Computed values

Formula & Space group & Case & Theory & HSE06-D4 adsorption energy of CO [eV] \\
\hline
TiSnO₄(1 0 0) surface & No. 65 & slab: large & the study of adsorption in HSE06+D4 (starting from r²SCAN's structures) & -0.78 \\
K₂AgAs(1 0 0) surface & No. 63 & - & the study of adsorption in HSE06+D4 (starting from r²SCAN's structures) & -0.37 \\
ZnInGaO₄ (IGZO) & No. 10 & (0 0 1)-oriented surface, slab: large & the study of adsorption in HSE06+D4 (starting from r²SCAN's structures) & -0.17 \\
chalcopyrite BeSnP₂(1 1 0) surface & - & - & the study of adsorption in HSE06+D4 (starting from r²SCAN's structures) & -0.78 \\